PBE0@PBE gives a sheet of InBr3 an E_vac − E_VBM of 8.52 eV.
PW91 predicts that a sheet of SnBiInSe4 (remark: doubtful) has an E_vac − E_VBM of 5.83 eV.
GGA-PBE predicts that a 2D sheet of BiSb3S6 (remark: doubtful) has an E_vac − E_VBM of 6.01 eV.
PBE0@PBE gives a 2D sheet of HfZrSn4S12 (hafnium zirconium tin sulfide) (+2% uniaxial strain along a shortest lattice vector) an E_vac − E_VBM of 7.77 eV.